{"formula": "Fd-3m Ca2Nb2O7(110) on F-43m InP(110)", "xc": "r2SCAN+rVV10 with HSE06 band edges", "ΔEv (Ca2Nb2O7 relative to InP) [eV]": -1.61, "ΔEc (Ca2Nb2O7 relative to InP) [eV]": -0.0655}
{"formula": "CdCl2(0001)/InGaO3(0001) heterojunction", "xc": "r2SCAN+rVV10 with HSE06 band edges", "ΔEv (CdCl2 relative to InGaO3) [eV]": -0.916, "ΔEc (CdCl2 relative to InGaO3) [eV]": 0.649}
{"formula": "CaMg2Sb2(0001)/CaCl2(110) heterojunction", "xc": "r2SCAN+rVV10 with HSE06 band edges", "ΔEv (CaMg2Sb2 relative to CaCl2) [eV]": 4.91, "ΔEc (CaMg2Sb2 relative to CaCl2) [eV]": -0.962}
{"formula": "rhombohedral Ga2O3(01-12)/Ta3N5(110) heterojunction", "xc": "r2SCAN+rVV10 with HSE06 band edges", "ΔEv (Ga2O3 relative to Ta3N5) [eV]": -2.19, "ΔEc (Ga2O3 relative to Ta3N5) [eV]": 0.205}